transition-state theory on optB88-vdW//r2SCAN+rVV10 predicts that dichlorobis(cyclopentadienyl)hafnium adsorbed on a full inhibitor layer of acetic acid (bound by AcOH → C2H3O2* + ½ H2; 7.4 per nm²) on clean W(110) surface (supercell area 1.48 nm², p$_{gas}$ = 10 Pa) (remark: not checked against measurements; with estimated vibrations) has a log₁₀ of the equilibrium fractional surface coverage of the undissociated molecule at 250 °C, reactions excluded of -8.3. r2SCAN predicts that P replacing Ti at the (131) twin boundary in C54-phase TiSi$_{2}$ (area per solute 0.73 nm², axis convention a < b < c) (remark: not checked against measurements) has a change in Griffith work of interfacial separation per solute atom (Rice-Wang, negative if embrittling), solute at the energetically preferred site on either fracture surface of -2.14 eV, a Δ(2γ_int), solute at its most stable site on either fracture surface of -0.47 J m-2 and a fracture-surface segregation energy, lowest over the sites of both surfaces, relative to substitutional solute in bulk TiSi$_{2}$ (negative = attractive) of -3.29 eV. HSE06-D3(BJ)//r2SCAN+rVV10 predicts that the reaction Ni(hfac)* + Cl* → Ni vacancy + NiCl(hfac)(g) at a top Ni atom (originally bonded to 5 Cl) on NiCl$_{2}$ (10$\bar{1}$4) (1.44 nm^2 surface supercell) (remark: not checked against measurements) has an E$_{des}$(etch product) of 2.53 eV. r2SCAN predicts that a Zn atom (bonded to 3 O; 3.78 Å from the defect) at an O vacancy holding two H (charge +2; as one H on metal and a hydroxyl; the missing O was bonded to 4 Zn; nearest metals Zn at 2.1 Å, Zn at 2.2 Å, Zn at 2.3 Å, Zn at 2.8 Å and Zn at 3.7 Å) in amorphous gallium-zinc oxide (1:5 Ga:Zn) (remark: such values missed their lab check; a learned potential made the glass) has a ⁶⁷Zn NMR quadrupolar coupling parameter C_Q of 51.9 MHz and an asymmetry parameter η of the electric field gradient tensor of 0.18.